When hydrated F⁻ cleaving the Si-Si bond of Si(OH)3-Si(OH)3, a cluster model of silicon (associative pathway, 3 additional explicit waters, etchant concentration 1 mol/L) is calculated with ωB97M-V/SMD//B3LYP-D4 (remark: this method missed its lab check), the Gibbs energy of the reactant complex relative to the separated reactants (25 °C) is 2.5 kJ/mol, the Gibbs energy of the first transition state relative to the separated reactants (Si-F forms, 25 °C) is 24.2 kJ/mol, the Gibbs energy of the first intermediate relative to the separated reactants (adduct, 25 °C) is 18.5 kJ/mol, the Gibbs energy of the second transition state relative to the separated reactants (Si-Si breaks, 25 °C) is 61.9 kJ/mol, the Gibbs energy of the second intermediate relative to the separated reactants (with the bond broken and a new group on the center, 25 °C) is 33.5 kJ/mol and the Gibbs energy of the product complex relative to the separated reactants (25 °C) is -121.6 kJ/mol.
When Hf–O bond cleavage in Hf(OH)3-OHf(OH)3 (a cluster model of HfO2) by HF in aqueous solution (1 M etchant, 6 more waters treated explicitly, bond from the metal to the incoming group forms first) is calculated with LC-ωPBE-D3(BJ)/SMD//B3LYP-D4 (remark: this method missed its lab check; includes the metal's uptake of water; the metal may hold too few waters; forms with a further bridge, which can be much lower, were left out), the Gibbs energy of the reactant complex relative to the separated reactants (25 °C) is -128.1 kJ/mol, the Gibbs energy of the first transition state relative to the separated reactants (Hf-F forms, 25 °C) is -101.1 kJ/mol, the Gibbs energy of the intermediate relative to the separated reactants (with the bond whole and a new group other than water on the metal, 25 °C) is -165.2 kJ/mol, the Gibbs energy of the second transition state relative to the separated reactants (Hf-O breaks, 25 °C) is -109.9 kJ/mol and the Gibbs energy of the product complex relative to the separated reactants (25 °C) is -151.0 kJ/mol.
We ran LC-ωPBE-D3(BJ)/SMD//B3LYP-D4 on HF2⁻ attack on a Si(OH)2F-OSiH3 cluster representing SiO2 with Si–O bond rupture in aqueous medium (1 additional explicit water molecule(s), etchant 1 mol/L, associative pathway) (remark: this method missed its lab check; with so few waters the separated reactants lie too high, so the etchant seems too reactive) and found that its Gibbs energy of the reactant complex relative to the separated reactants (25 °C) is 7.8 kJ/mol, its Gibbs energy of the first transition state relative to the separated reactants (Si-F forms, 25 °C) is 29.3 kJ/mol, its Gibbs energy of the intermediate relative to the separated reactants (adduct, 25 °C) is 13.3 kJ/mol, its Gibbs energy of the second transition state relative to the separated reactants (Si-O breaks and H transfer, 25 °C) is 40.0 kJ/mol and its Gibbs energy of the product complex relative to the separated reactants (25 °C) is -5.7 kJ/mol.
We ran r2SCAN-D4/SMD//B3LYP-D4 on the aqueous-phase hydrolysis of the Si-O linkage by H3O⁺ in the Si(OSiH3)F2-OSiH3 cluster representing SiO2 (no further explicit waters, etchant at 1 mol/L, associative path) (remark: this method missed its lab check; a structure keeps a stray imaginary mode; with so few waters the separated reactants lie too high, so the etchant seems too reactive) and found that its Gibbs energy of the reactant complex relative to the separated reactants (25 °C) is 30.0 kJ/mol.
We ran r2SCAN-D4/SMD//B3LYP-D4 on Si–H bond scission by F⁻(aq) in the silicon model cluster Si(SiH3)3–H (1 additional explicit water molecule(s), etchant 1 mol/L, associative pathway) (remark: this method missed its lab check; with so few waters the separated reactants lie too high, so the etchant seems too reactive) and found that its Gibbs energy of the reactant complex relative to the separated reactants (25 °C) is 17.1 kJ/mol, its Gibbs energy of the first transition state relative to the separated reactants (Si-F forms, 25 °C) is 24.7 kJ/mol, its Gibbs energy of the intermediate relative to the separated reactants (adduct, 25 °C) is 13.0 kJ/mol, its Gibbs energy of the second transition state relative to the separated reactants (Si-H breaks and H transfer, 25 °C) is 67.2 kJ/mol and its Gibbs energy of the product complex relative to the separated reactants (25 °C) is -40.9 kJ/mol.
When the Si-O bond cleavage of cluster Si(CF3)(OH)2-OSiH3 (modelling a low-k film or a silane monolayer) by aqueous HF with H3O⁺ (extra explicit H2O: 3, etchant: 1 mol/L, preassociated, mechanism: associative) is calculated with PBE0-D3(BJ)/SMD//B3LYP-D4 (remark: this method missed its lab check), the Gibbs energy of the reactant complex relative to the separated reactants (25 °C) is 20.4 kJ/mol, the Gibbs energy of the first transition state relative to the separated reactants (Si-F forms and H transfer, 25 °C) is 44.0 kJ/mol, the Gibbs energy of the first intermediate relative to the separated reactants (adduct, 25 °C) is 27.3 kJ/mol, the Gibbs energy of the second intermediate relative to the separated reactants (adduct, 25 °C) is 34.7 kJ/mol, the Gibbs energy of the third transition state relative to the separated reactants (Si-O breaks, 25 °C) is 38.7 kJ/mol and the Gibbs energy of the product complex relative to the separated reactants (25 °C) is 17.1 kJ/mol.
When the aqueous cleavage of the Mo-N bond of MoO2(OH)-NHMoO2OH (a cluster model of the oxidised surface of a nitride of Mo) by acid hydrolysis with H3O⁺ (3 further explicit waters, etchant at 1 mol/L, hydrolysis) is calculated with LC-ωPBE-D3(BJ)/SMD//B3LYP-D4 (remark: this method missed its lab check; includes the metal's uptake of water; the metal may hold too few waters; forms with a further bridge, which can be much lower, were left out), the Gibbs energy of the reactant complex relative to the separated reactants (25 °C) is -16.3 kJ/mol, the Gibbs energy of the transition state relative to the separated reactants (Mo-N breaks, 25 °C) is 19.8 kJ/mol and the Gibbs energy of the product complex relative to the separated reactants (25 °C) is -64.3 kJ/mol.
We ran DLPNO-CCSD(T)/CBS//B3LYP-D4 plus ωB97M-V/SMD solvation on the aqueous oxidation of the Si-H bond of SiF3-H by H2O2 with HCl (3 further explicit waters, etchant at 1 mol/L, its parts already together, multistep oxidation) (remark: this method missed its lab check) and found that its Gibbs energy of the reactant complex relative to the separated reactants (25 °C) is 28.5 kJ/mol, its Gibbs energy of the intermediate relative to the separated reactants (adduct, 25 °C) is 50.5 kJ/mol, its Gibbs energy of the second transition state relative to the separated reactants (Si-O forms, H-O forms, Si-H breaks, O-O breaks and H transfer, 25 °C) is 93.2 kJ/mol and its Gibbs energy of the product complex relative to the separated reactants (25 °C) is -440.9 kJ/mol.